PBEsol+DMFT gives CoAg2Al2 in R3m a long-time d-shell moment in the paramagnet (maximum over sites) of 0.630 μ_B, a largest instantaneous d-electron local moment of 1.532 μ_B and a quasiparticle mass enhancement of 1.813. PBEsol+DMFT gives a Fe_Al center in L21 NbRu2Al (1 out of 8) a long-time d-shell moment in the paramagnet (maximum over sites) of 3.001 μ_B and a largest instantaneous d-electron local moment of 3.136 μ_B. PBEsol+DMFT predicts that a Cl_F center in MnTiF6 in No. 225 (1 out of 24) has a long-time d-shell moment in the paramagnet (maximum over sites) of 4.912 μ_B and a largest instantaneous d-electron local moment of 4.921 μ_B. PBEsol+DMFT gives MnAu6Ag2 in No. 12 a long-time d-shell moment in the paramagnet (maximum over sites) of 3.872 μ_B and a largest instantaneous d-electron local moment of 3.956 μ_B. PBEsol+DMFT predicts that the (010) surface of CrZrTaC3 in Imm2 (6.7 Å film) has a long-time d-shell moment in the paramagnet (maximum over sites) of 1.869 μ_B and a largest instantaneous d-electron local moment of 2.528 μ_B. PBEsol+DMFT predicts that Co2Ni5Ir in I4/mmm has a long-time d-shell moment in the paramagnet (maximum over sites) of 1.089 μ_B, a largest instantaneous d-electron local moment of 1.707 μ_B and a quasiparticle mass enhancement of 2.337. PBEsol+DMFT predicts that FeCo9 in No. 187 has a long-time d-shell moment in the paramagnet (maximum over sites) of 1.241 μ_B and a largest instantaneous d-electron local moment of 2.166 μ_B. PBEsol+DMFT gives a neutral V_S center in ordered NaNbSe1.5S0.5 in No. 156 (32-atom simulation cell) a long-time d-shell moment in the paramagnet (maximum over sites) of 0.061 μ_B and a largest instantaneous d-electron local moment of 1.719 μ_B. PBEsol+DMFT gives a neutral V_Ir center (site 2 of 3) in La2Ir4CoAs3 in No. 115 (30-atom simulation cell) a long-time d-shell moment in the paramagnet (maximum over sites) of 1.392 μ_B and a largest instantaneous d-electron local moment of 1.804 μ_B. PBEsol+DMFT gives Ti2NbGe6(001) surface in No. 21 (thickness t = 6.7 Å) a long-time d-shell moment in the paramagnet (maximum over sites) of 0.279 μ_B, a largest instantaneous d-electron local moment of 1.740 μ_B and a quasiparticle mass enhancement of 1.149. PBEsol+DMFT predicts that VMn2Ga in Fm-3m has a long-time d-shell moment in the paramagnet (maximum over sites) of 1.678 μ_B, a largest instantaneous d-electron local moment of 2.607 μ_B and a quasiparticle mass enhancement of 3.261. PBEsol+DMFT predicts that YZrCo2 in No. 123 has a long-time d-shell moment in the paramagnet (maximum over sites) of 0.381 μ_B, a largest instantaneous d-electron local moment of 1.467 μ_B and a quasiparticle mass enhancement of 1.658.